Calculations on CuCo4InSe8 (F-43m) with r2SCAN meta-GGA yield a one-dimensional r.m.s. amplitude of vibration of copper atoms at 298 K of 0.106 Å, a one-dimensional r.m.s. amplitude of vibration of cobalt atoms at 298 K of 0.070 Å, a one-dimensional r.m.s. amplitude of vibration of indium atoms at 298 K of 0.084 Å and a one-dimensional r.m.s. amplitude of vibration of selenium atoms at 298 K of 0.076 Å.